Computed values

r2SCAN+rVV10 predicts that the Pt(111)/w-Al₀.₆₇Sc₀.₃₃N(0001)/Pt(111) capacitor in short circuit (8 cation planes thick, ordered alloy with zigzag chains of the rarer cation, fcc Pt strained to fit the film, abrupt single-domain model, with 1/3 N added for each outermost cation at its top interface, polarized away from the top interface, planes counted from the interface that the polarization points away from) (remark: not checked against measurements) has a local cation–anion polar displacement normal to the interface at cation plane 7 of 0.50 Å and a local cation–anion polar displacement normal to the interface at cation plane 8 of 0.55 Å.